First-principles data

Compound	System	Functional	Remark	min. Co-Si bond distance [angstrom]	Maximum Co–Si bond length [angstrom]	Substrate–adsorbate bond distance d(Co–Cl) [angstrom]
pristine CoSi<sub>2</sub>(111) terminated by a complete Si–Co–Si triple layer	surface Co atom (bonded to 7 Si, and to Cl of the adsorbate; 0.5 Å below the adsorbate-free surface's top heavy atom) beside reacted HfCl4 (split into Cl3Hf (on Co and Si) and Cl (on Co and Si)), adsorbed at a surface density of 0.91 × 10¹⁴ per cm²	r2SCAN+rVV10	other products may be lower	2.31	2.39	2.42